Simulation summary

formula  case  method  remark  result
amorphous SiO₂ with 4.1×10¹⁴ OH/cm²  bis(ethylcyclopentadienyl)ruthenium adsorbed on a full inhibitor layer of hexamethyldisilazane (bound by SiMe3(NHSiMe3) + H* → SiC3H9* + SiC3H11N; 2.8 per nm²), less one molecule per cell,, 1.45 nm² cell  transition-state theory on r²SCAN+rVV10  not checked against measurements; one patch of a glass that a learned potential made; the slab has a lower form; with estimated vibrations  k_B T² d ln k_des/dT for molecular desorption at 250 °C 0.63 eV; log10 of the frequency factor for molecular desorption in s⁻¹ at 250 °C 18.2; log10 of the first-order rate constant for molecular desorption in s⁻¹ at 150 °C 10.7; log10 of the first-order rate constant for molecular desorption in s⁻¹ at 250 °C 12.2
amorphous Al₂O₃ with 7.2×10¹⁴ OH/cm²  MoO2Cl2 adsorbed on a full inhibitor layer of HCOOH (bound by HCOOH + OH* → CHO2* + H2O; 4.5 per nm²), 1.11 nm² cell  transition-state theory on optB88-vdW//r²SCAN+rVV10  not checked against measurements; one patch of a glass that a learned potential made; the slab has a lower form; with estimated vibrations  k_B T² d ln k_des/dT for molecular desorption at 400 °C 1.04 eV; log10 of the first-order rate constant for molecular desorption in s⁻¹ at 250 °C 7.8; log10 of the first-order rate constant for molecular desorption in s⁻¹ at 400 °C 10.1; log10 of the first-order rate constant for molecular desorption in s⁻¹ at 550 °C 11.5
amorphous Si₃N₄ with surface densities of 4.3 NH₂ and 4.3 NH per nm²  (cyclopentadienyl)tris(dimethylamido)hafnium adsorbed on a full inhibitor layer of CF3COOH (bound by CF3COOH + NH2* → C2O2F3* + NH3; 3.4 per nm²), 1.16 nm² cell  transition-state theory on r²SCAN+rVV10  not checked against measurements; one patch of a glass that a learned potential made; the slab has a lower form; with estimated vibrations  k_B T² d ln k_des/dT for molecular desorption at 250 °C 0.73 eV; log10 of the frequency factor for molecular desorption in s⁻¹ at 250 °C 19.1; log10 of the first-order rate constant for molecular desorption in s⁻¹ at 150 °C 10.4; log10 of the first-order rate constant for molecular desorption in s⁻¹ at 250 °C 12.1
bare Mo(110)  Mo(CO)6 adsorbed on a full inhibitor layer of benzotriazole (bound by benzotriazole → C6H5N3*; 2.0 per nm²), less one molecule per cell,, 1.54 nm² cell  transition-state theory on optB88-vdW//r²SCAN+rVV10  not checked against measurements; the adsorbed molecule has taken so much charge that it has all but reacted; with estimated vibrations  k_B T² d ln k_des/dT for molecular desorption at 250 °C 4.66 eV; log10 of the first-order rate constant for molecular desorption in s⁻¹ at 150 °C -34.9; log10 of the first-order rate constant for molecular desorption in s⁻¹ at 250 °C -24.3; log10 of the first-order rate constant for molecular desorption in s⁻¹ at 350 °C -17.1